{"formula": "interstitial H near the interface of amorphous Al2O3 on β-Ga2O3(-201)", "case": "depth of 1.2 Å in amorphous Al2O3 from interface 2, 1 O neighbor(s) in charge state +1, 1 Ga neighbor(s) in charge state -1", "xc": "DFT (r2SCAN)", "remark": "one site in one model; one charge is only metastable; the same calculation in HSE06 missed its lab check", "thermodynamic transition level ε(+1/0) relative to the β-Ga2O3 VBM [eV]": 4.76, "thermodynamic transition level ε(+1/-1) relative to the β-Ga2O3 VBM [eV]": 3.09}
{"formula": "vacant oxygen site near the boundary between amorphous SiO2 and the (-201) face of β-phase Ga2O3", "case": "layer: amorphous SiO2, distance from interface 1: 1.4 Å, bonded atoms: 2 Si", "xc": "TASK", "remark": "one site in one model; not converged with the cell's size; the same calculation in HSE06 missed its lab check", "thermodynamic transition level ε(+2/0) relative to the β-Ga2O3 VBM [eV]": 2.54}